Crystal & Space group & System & Theory & Result & lab value \\
\hline
gamma-Ni$_2$SiO$_4$ & - & - & revM06 & net moment 0.57 μB/atom & - \\
SrCa3Po4 & Pm-3m & - & PET-MAD-S 1.6 (machine-learned potential) & energy of formation -1.65 eV/atom & - \\
Zr$_3$SSe$_3$Te$_2$ & P3m1 & (0001) biaxial strain, ε = +1.2% & r2SCAN+D3(BJ) & volume 27.2 Å³/atom & - \\
BiSc$_2$NaO$_6$ & R3 & - & WC & mean electron mass 0.66 m_e & - \\
RuW$_2$B$_2$ & P4/mbm & - & PBEsol & density of states within about 0.2 eV of the Fermi level 0.626 states/eV per atom & - \\
ZnTe & P6$_4$22 & (11$\bar{2}$0) biaxial strain, ε = -2.4% & GW (G0W0@r2SCAN) & calculated smallest direct gap 1.364 eV & unstrained ZnTe (F-43m): band gap 2.28 eV (298 K) \\
Ga$_2$ZnV & I$\bar{4}$m2 & - & LAK & density of states within about 0.2 eV of the Fermi level 0.425 states/eV per atom; mean Fermi velocity 4.308 10⁵ m/s & - \\
GaIrTcTa & P4$_2$/mmc & - & PBEsol & energy of formation -0.45 eV/atom & - \\
B4SbAsP2 & Pm & +4.5% shear strain between [010] and [001] & r2SCAN & calculated band gap 0.42 eV & - \\
HfAu$_2$BaS$_4$ & I222 & - & PBEsol & mean electron mass 0.57 m_e & - \\
PtPdGe & P6$_3$mc & (0001) biaxial strain, ε = -2.4% & PBEsol & volume 15.6 Å³/atom & - \\
Ge2Te2Se & Cmc21 & - & HSE06 & calculated band gap 0.00 eV & - \\